Calculated properties

NbBr<sub>5</sub>/SiH<sub>2</sub>Cl<sub>2</sub> thermal ALD of NbSi<sub>2</sub> (NbBr<sub>5</sub> dosed first) on Si-terminated NbSi<sub>2</sub>(10-12), doses: 10 Pa for 2 s then 100 Pa for 10 s, with 5 s purges | a mean-field microkinetic model on r2SCAN+rVV10//rev-vdW-DF2 (worse than guessing on published processes) (remark: this model missed its lab check; some by-products' volatility is assumed; saturation is unsure, as dense layers rebuild the surface; no growth of NbSi2, with solid Nb3Br8 favoured; that may be false, as this functional puts deposition too far uphill) | net GPC (Nb, 100 °C): 0.00 atoms/nm² | net GPC (Si, 100 °C): 0.00 atoms/nm²